Calculated properties

1. SrB2TeO6 [R-3, #148]: DFT-r2SCAN heat of formation -2.26 eV/atom
2. Cs2LiTbCl6 [Fm-3m, #225]: r2SCAN+rVV10 cesium 5p occupation number per atom 6.0, normalized first moment of the occupied Cs 5p projected density of states about the VBM -5.73 eV, terbium 5d occupation number per atom 1.7, chlorine 3p occupation number per atom 5.6, normalized first moment of the occupied Cl 3p projected density of states about the VBM -1.08 eV